First-principles data

P-4m2 phase of InAlP2 in which zinc substitutes for 12.5% of the indium atoms (1.4×10²¹ dopants per cm³), ordered alloy, neutral dopants in a periodic supercell, undoped r2SCAN lattice parameters, without SOC | TASK on r²SCAN geometries (remark: not checked against measurements) | dopant scattering strength for holes 0.21 eV from the band edge at scattering vector 0.78 Å⁻¹, as rms matrix element times cell volume: 52 eV Å³